Simulation summary

crystal & space group & method & remark & result \\
\hline
BaSnZr$_2$O$_6$ & Amm2, no. 38 & SCAN & - & hole mass (harmonic mean over directions) 2.743 m_e \\
Gd2Ni8SnGe & Immm & PET-OMat-S (machine-learned potential) & without LO-TO splitting & top optical phonon 301 cm-1 \\